Calculated properties

Crystal & Space group & Case & Theory & Surface energy [J m-2] \\
\hline
NaPt$_3$ & #221 & (111) slab & DFT (PBE) & 0.95 \\